Ta4NbC4(001) surface (I4/m, #87), 4.4 Å film by HSE06 -> density of electronic states g(E) within roughly 0.2 eV on either side of the Fermi level 0.371 states/eV per atom
ZrAu3 (Pmmn, #59) by WC -> density of electronic states g(E) within roughly 0.2 eV on either side of the Fermi level 0.485 states/eV per atom
Sc4Pd2NiZn(11-20) surface (R-3m, #166), 4.6 Å film by r2SCAN -> density of electronic states g(E) within roughly 0.2 eV on either side of the Fermi level 0.932 states/eV per atom
ordered NbW0.5Mo1.5(010) surface (Cmmm, #65), 6.7 Å film by HSE06 -> density of electronic states g(E) within roughly 0.2 eV on either side of the Fermi level 0.828 states/eV per atom
TiIrCuAl (F-43m, #216) by vdW-DF-cx -> density of electronic states g(E) within roughly 0.2 eV on either side of the Fermi level 0.816 states/eV per atom, mean Fermi speed 2.796 10⁵ m/s
Ra2AuO3(001) surface (Immm, #71), 20.1 Å film by MGGAC -> density of electronic states g(E) within roughly 0.2 eV on either side of the Fermi level 0.073 states/eV per atom
CaIrGaAl (R3m, #160) by r2SCAN -> density of electronic states g(E) within roughly 0.2 eV on either side of the Fermi level 0.354 states/eV per atom, mean Fermi speed 5.943 10⁵ m/s
RhCo2Al3 (P4/mmm, #123) by HSE06 -> density of electronic states g(E) within roughly 0.2 eV on either side of the Fermi level 0.251 states/eV per atom, spin polarization near EF 20.85 %, maximum site-projected spin moment 0.922 μ_B
Mn4AuC2As(11-20) surface (P-6m2, #187), 5.9 Å film by PBEsol -> density of electronic states g(E) within roughly 0.2 eV on either side of the Fermi level 0.573 states/eV per atom, spin polarization near EF -30.49 %, maximum site-projected spin moment 2.583 μ_B
Nb3CN2 (Immm) by r2SCAN -> density of electronic states g(E) within roughly 0.2 eV on either side of the Fermi level 0.342 states/eV per atom
ZrPt2Se4Te2 (Cm, #8) by r2SCAN+rVV10+SOC -> density of electronic states g(E) within roughly 0.2 eV on either side of the Fermi level 0.158 states/eV per atom
NbV6Mo2, (001)-oriented film, about 9 Å thick (on the ordered crystal's own axes), with Ti for the outermost V by HSE06 -> density of electronic states g(E) within roughly 0.2 eV on either side of the Fermi level 0.863 states/eV per atom
Pd7CuP2 (I4/mmm, #139) by LDA (remark: doubtful) -> density of electronic states g(E) within roughly 0.2 eV on either side of the Fermi level 0.492 states/eV per atom
Hf2NbAg(110) surface (P4/mmm, #123), 4.8 Å film by r2SCAN+D3(BJ)+SOC -> density of electronic states g(E) within roughly 0.2 eV on either side of the Fermi level 1.369 states/eV per atom
Sc2RuNi(110) surface (P4/mmm, #123), 9.0 Å film by r2SCAN -> density of electronic states g(E) within roughly 0.2 eV on either side of the Fermi level 0.743 states/eV per atom
CrRu3(001) surface (Pmmn, #59), 13.8 Å film by mBEEF -> density of electronic states g(E) within roughly 0.2 eV on either side of the Fermi level 0.907 states/eV per atom